First-principles data

Formula, Space group, System, experiment, Method, Remark, Result
LaIrSi₃, No. 107, -, -, DFT (PBE), -, mean density of states in a window of roughly ±0.2 eV centred on EF 0.327 states/eV per atom
NaCl-type sodium bromide, -, "(110) face, 8.4 Å film", "NaBr (Fm-3m): surface energy = 0.178 J/m² ((001) face, extrapolated to 0 K, cleavage or contact angle)", PET-MAD-S 1.6+D3(BJ) (machine-learned potential), -, surface energy σ 0.42 J/m^2
W₂Si₃Ge, No. 38, -, -, DFT (PBE), doubtful, mean density of states in a window of roughly ±0.2 eV centred on EF 0.126 states/eV per atom
YSc₂InN₄, No. 119, -, -, DFT (PBE), -, lattice parameter along the a axis 4.679 Å; c-axis length 9.336 Å